Task: estimate the r2SCAN+rVV10 result for HfO2 (polar orthorhombic, No. 29) doped with Mg and W on 3.12% and 3.12% of the cation sites respectively (stress-free, one quasi-random Hf30MgWO64 cell).
Answer: mean Born effective charge of Mg 2.41 e, mean Born effective charge of Hf 5.21 e, mean Born effective charge of W 6.69 e and mean Born effective charge of O -2.58 e